Simulation summary

Formula & Space group & Case & Functional & Remark & Conduction-band effective mass [m_0] \\
\hline
ordered Sr$_{0.5}$Ca$_{0.5}$TiO$_3$ & No. 123 & on the lattice of SrCaZr2O6 & GGA-PBE & doubtful & 0.68 \\
ordered Sn$_{0.25}$Ge$_{0.25}$Si$_{0.5}$O$_2$ & No. 6 & +0.75% biaxial strain in the (001) plane & GGA-PBEsol & - & 0.32 \\
SnSi5C6 & Cm & -2% biaxial strain in the (001) plane & GFN1-xTB (tight binding) & doubtful & 0.42 \\
cubic ZrOS & - & +2.25% biaxial strain in the (001) plane & GGA-PBEsol & - & 0.96 \\
ordered Na$_{0.75}$Li$_{0.25}$Cl & No. 215 & - & MS2 & - & 0.50 \\
LiC & No. 71 & +2% biaxial strain in the (010) plane & GGA-PBE & - & 0.65 \\
ordered LiTa$_{0.5}$Nb$_{0.5}$O$_3$ & No. 5 & - & r²SCAN & doubtful & 4.03 \\
PbF$_2$ & No. 19 & on the lattice of SnF2 & GGA-PBEsol & - & 0.72 \\
RbCdF$_3$ & No. 221 & -2.25% biaxial strain in the (110) plane & r²SCAN & - & 0.44 \\
brannerite CdV$_2$O$_6$ & - & +1% biaxial strain in the (010) plane & r²SCAN+rVV10 & - & 1.70 \\
ordered Sn$_{0.25}$Si$_{0.25}$Ge$_{0.5}$O$_2$ & No. 10 & +1.12% shear strain between [001] and [010] & PBEsol+D3(BJ) & doubtful: the differences between the cells may be largely numerical noise or rounding & 0.24 \\
trigonal Se & No. 152 & +2% biaxial strain in the (0001) plane & LDA & doubtful: it relaxed to a cell whose proportions differ from the given one's by over 8% & 0.08 \\
spinel Sc$_2$CdSe$_4$ & - & - & GGA-PBEsol & - & 0.14 \\
BSbO$_4$ & No. 141 & - & r²SCAN & - & 0.29 \\
LiLaTi2O6 & I-42m & at 4.5 GPa & r²SCAN & doubtful & 0.78 \\
W3MoS2Se6 & P3m1 & -0.8% biaxial strain in the (0001) plane & LDA & - & 0.63 \\